{"compound": "HfN6Nb3V2", "space_group": "No. 156", "method": "PET-OMAD-S (machine-learned potential)", "G_VRH [GPa]": 158.6, "isotropic Young's modulus in the Voigt–Reuss–Hill (VRH) scheme [GPa]": 403.2, "elastic modulus C11 [GPa]": 509.4, "elastic modulus C12 [GPa]": 182.6, "elastic modulus C13 [GPa]": 176.6, "elastic modulus C33 [GPa]": 551.6}
{"compound": "ZrSHBr", "space_group": "Cm", "method": "PET-OMat-S+D3(BJ) (machine-learned potential)", "V/N [Å³ per atom]": 17.5}
{"compound": "CsGaTe2", "space_group": "P42/m", "method": "DFT-PBEsol", "softest optical mode frequency at q = 0 (negative if unstable) [cm^-1]": 15.12, "average electronic part of the relative permittivity": 4.147, "directionally averaged long-wavelength refractive index": 2.036}
{"compound": "ordered Hg0.8Mg0.2S", "space_group": "No. 166", "method": "DFT-HSE06", "calculated energy band gap [eV]": 0.00}
{"compound": "Au2CdSc", "space_group": "No. 225", "system": "at the lattice parameters of CeAu2Cd", "method": "DFT-PBEsol", "average nearest-neighbor distance [angstrom]": 3.021, "mean distance between the scandium site and the 8 closest atoms [angstrom]": 3.021}
{"compound": "SnGe2SiS8", "space_group": "P-4", "method": "DFT-PBEsol", "V/N [Å³ per atom]": 24.1}
{"compound": "ScZnZr", "space_group": "No. 129", "system": "at the lattice parameters of ScZrAl", "method": "DFT-HSE06", "calculated energy band gap [eV]": 0.00}
{"compound": "CCu6Mg2", "space_group": "No. 225", "method": "PET-MAD-S 1.6 (machine-learned potential)", "softest optical mode frequency at q = 0 (negative if unstable) [cm^-1]": 80.59}
{"compound": "ordered Hf3Mo0.5W0.5Co2", "space_group": "No. 139", "method": "PET-OMat-S (machine-learned potential)", "remark": "without LO-TO splitting", "highest phonon wavenumber at q = 0 (without LO–TO splitting) [cm^-1]": 202}
{"compound": "ordered Zr0.5Ti1.5Ge", "space_group": "No. 107", "method": "vdW-DF3-opt2", "V/N [Å³ per atom]": 16.9}
{"compound": "ordered RbMg0.5Cd0.5F3", "space_group": "No. 225", "method": "vdW-DF-C09", "remark": "without LO-TO splitting", "highest phonon wavenumber at q = 0 (without LO–TO splitting) [cm^-1]": 498}
{"compound": "ordered HgSn0.5Si0.5As2", "space_group": "No. 82", "system": "+1% equibiaxial strain in (001)", "method": "DFT-r2SCAN", "a-axis lattice constant [angstrom]": 6.085, "lattice parameter c [angstrom]": 11.43, "ρ [g cm⁻³]": 6.650, "average nearest-neighbor distance [angstrom]": 2.484, "shortest center-to-vertex distance in the Sn coordination polyhedron [angstrom]": 2.634, "maximum distance from Sn to its first-shell neighbors [angstrom]": 2.634}
{"compound": "AgTi4", "space_group": "No. 139", "method": "r²SCAN+SOC", "V/N [Å³ per atom]": 17.2}
{"compound": "BrCa2CuO2", "space_group": "No. 166", "method": "DFT-PBEsol", "εs": 8.3}
{"compound": "Hf2Si2TaZr", "space_group": "No. 42", "method": "DFT-r2SCAN", "a-axis lattice constant [angstrom]": 5.181, "b lattice parameter [angstrom]": 9.045, "lattice parameter c [angstrom]": 9.207, "ρ [g cm⁻³]": 10.55, "average nearest-neighbor distance [angstrom]": 2.694}
{"compound": "Bi2In2Sn", "space_group": "No. 12", "method": "DFT-r2SCAN", "V/N [Å³ per atom]": 29.7}
{"compound": "CuNiSi2Zr", "space_group": "No. 119", "method": "BLYP", "mean density of states in a window of roughly ±0.2 eV centred on EF [states/eV per atom]": 0.303}
{"compound": "AlAsGa2P2", "space_group": "No. 44", "system": "+1% equibiaxial strain in (010)", "method": "DFT-PBEsol", "remark": "without LO-TO splitting", "highest phonon wavenumber at q = 0 (without LO–TO splitting) [cm^-1]": 422}
{"compound": "Co2GaY3", "space_group": "No. 123", "method": "DFT-r2SCAN", "mean density of states in a window of roughly ±0.2 eV centred on EF [states/eV per atom]": 0.492, "degree of spin polarisation around EF [%]": -2.38, "largest atomic spin magnetic moment [μB]": 1.480}
{"compound": "InSb-I", "system": "[001] axis strained by +2.4%, remaining dimensions unchanged", "method": "PBE0", "remark": "doubtful: the run may have ended in a false, metastable or unconverged electronic or spin state", "calculated energy band gap [eV]": 0.34, "experiment": "unstrained InSb (ZnS type, F-43m): band gap = 0.17 eV (298 K)"}
{"compound": "Pb3SeSnTe3", "space_group": "No. 123", "method": "DFT-PBEsol", "remark": "without LO-TO splitting", "highest phonon wavenumber at q = 0 (without LO–TO splitting) [cm^-1]": 119}
{"compound": "ZrTi2Nb6", "space_group": "Fmmm", "method": "PET-OMat-S (machine-learned potential)", "B0 [GPa]": 125}
{"compound": "ZrOsIrAl", "space_group": "F-43m", "method": "DFT-r2SCAN", "softest optical mode frequency at q = 0 (negative if unstable) [cm^-1]": 174.2, "average lattice thermal conductivity at 300 K [W/(m K)]": 18.41, "κl,avg (300 K, no isotope scattering) [W/(m K)]": 19.07}
{"compound": "AgGeZn", "space_group": "No. 216", "method": "rev-vdW-DF2", "V/N [Å³ per atom]": 19.8}
{"compound": "ordered RbAuSe0.5Te0.25S0.25", "space_group": "No. 44", "method": "DFT-HSE06", "maximum phonon frequency at Γ (simulation cell) [cm^-1]": 325.1, "ΔH_mix relative to Rb2Au2SeTe (Amm2) and Rb2Au2SeS (Amm2) [meV atom⁻¹]": 1.863}
{"compound": "Al2InNP2", "space_group": "No. 119", "method": "DFT-PBEsol", "remark": "without LO-TO splitting", "highest phonon wavenumber at q = 0 (without LO–TO splitting) [cm^-1]": 484}
{"compound": "InSbSeTe2", "space_group": "No. 12", "method": "r²SCAN+D3(BJ)", "E_f [eV per atom]": -0.35}
{"compound": "CoPtRh2", "space_group": "No. 119", "system": "at the lattice parameters of RuRh2Pt", "method": "DFT-r2SCAN", "remark": "without LO-TO splitting", "highest phonon wavenumber at q = 0 (without LO–TO splitting) [cm^-1]": 218}
{"compound": "ReTi2", "space_group": "No. 164", "method": "DFT-r2SCAN", "V/N [Å³ per atom]": 15.6}
{"compound": "ordered In0.5Al0.5P0.5As0.5", "space_group": "No. 25", "system": "uniaxial [001] strain of +0.75%", "method": "GFN1-xTB (tight binding)", "V/N [Å³ per atom]": 24.2}
{"compound": "NaO2Sb", "space_group": "No. 15", "method": "DFT-PBEsol", "remark": "doubtful", "εs": 16.3}
{"compound": "F6MnTi", "space_group": "No. 225", "system": "uniaxial [111] strain of +1%", "method": "DFT-PBEsol", "remark": "without LO-TO splitting", "highest phonon wavenumber at q = 0 (without LO–TO splitting) [cm^-1]": 615}